Computed values

Compound  Symmetry  Case  Method  Remark  Conduction band minimum below the vacuum level [eV]
YAgSe2  P-421m  (001) surface, 8.6 Å film  rSCAN  -  3.54
Hf3S2SeTe3  P31m  sheet, 2 layers  HSE06+D3(BJ)  doubtful: this k-mesh is coarse for a metal  4.60
AgGaTe2  P21/c  (100) surface, 7.6 Å film  PBEsol  -  3.74
Ba2EuReO6  Fm-3m  (110) surface, 11.9 Å film  HSE06  not the ground state; doubtful  2.97
Ge1 Se2 Sn1  #11  2D form, layer count 2  rVV10  -  3.73
As1 Cd1 Sb1 Sn1  #9  (010)-oriented surface, 4.5 Å thick  HSEsol  -  4.08
Mo2 S1 Se2 Te1  #8  2D form, layer count 2  PBEsol  doubtful  4.17
ilmenite-type ZnGeO3  -  (10-11)-oriented surface, 16.5 Å thick  r2SCAN  -  4.89
La1 Rb1 Se2  #166  (11-20)-oriented surface, 4.4 Å thick  HSE06  -  1.88
Cs1 F1 I1  #139  (110)-oriented surface, 9.3 Å thick  HSE06  -  2.60
BaCF  C2/m  (010) surface, 8.7 Å film  r2SCAN+rVV10  -  1.00
Hf5 S1 Se8 Te1  #8  2D form, layer count 2  HSE06+D3  -  4.83
Ca2 S6 Sn1 Zr1  #14  (010)-oriented surface, 3.5 Å thick  r2SCAN  -  4.36
H1 Mg1 N1  #40  (110)-oriented surface, 7.0 Å thick  PBEsol  -  2.54
Na4 O5 U1  #87  (001)-oriented surface, 4.6 Å thick  r2SCAN  -  2.08
Ge2 Lu2 O7  #12  (110)-oriented surface, 16.1 Å thick  HLE16  -  3.49
Gd1 I1 S1  -  phosphorus replacing sulfur (PS) in a sheet, 1 of 12 replaced  r2SCAN  -  5.86
Ruddlesden-Popper Ba2SnO4  I4/mmm  (100) surface, 6.2 Å film  HSE06  -  1.63
Ca2 Cd1 O3  -  (001) thin film, ~10 Å slab cut parallel to {110} of the cubic parent structure, with Mg occupying the outermost Ca sites  HSEsol  -  3.07
NaBi2NbO6  P21/c  (010) surface, 9.1 Å film  GAM  -  3.18
Ag2TeS  Cmc21  (100) surface, 8.9 Å film  PBEsol  -  4.08
Ga3 In1 Se4  #10  2D form, thickness 1 layer  LDA  doubtful  4.46
Sb1 Si1 V1  #129  (100)-oriented surface, 3.5 Å thick  HSE06  -  4.19
Ca2PbI6  P-31m  sheet, 2 layers  HISS+SOC  -  3.54
Ga2 In1 N5 Sc2  #12  (100)-oriented surface, 10.4 Å thick  LDA  -  4.72
O4 Rb2 U1  #139  (100)-oriented surface, 8.7 Å thick  r2SCAN  -  2.24
ilmenite NiTiO3  #148  (11-20)-oriented surface, 10.0 Å thick  r2SCAN+rVV10  not the ground state  5.06
Al1 Ga2 In1 O6  #15  (100)-oriented surface, 9.3 Å thick  r2SCAN  -  4.36
Rb2CaSn2Se4  C2/m  (100) surface, 7.7 Å film  PBEsol  -  3.13
SrS3  Aea2  (010) surface, 12.1 Å film  optB88-vdW  -  3.86
Cd3 S2 Se2 Zn1  #38  (010)-oriented surface, 10.5 Å thick  HSE06  -  3.56
Ca2 Mg1 S3  #71  (100)-oriented surface, 11.6 Å thick  rMS-RPBEl  -  2.18